crystal, symmetry, case, method, remark, "classical barrier to electron trapping by the defect in charge state 0, from configuration-coordinate curves [eV]"
zinc-blende AsGa, "F-43m, no. 216", "defect pair of tin at the gallium position and a vacancy on the gallium sublattice (Sn_{Ga}–V_{Ga}), net spin 2 μB at charge 0 and 1 μB at charge -1", HISS, "the carrier changes its orbital on the way; from an extrapolated curve; such barriers missed their lab check, and real ones can be far lower", 0.67